Calculations on Mg replacing Ga complexed with Si replacing Ga in zinc-blende gallium phosphide (charge 0, atom: Mg with 4 P at 2.45 to 2.50 Å, part of the defect) with r2SCAN yield a Bader charge of Mg (ground state) of 1.55 e.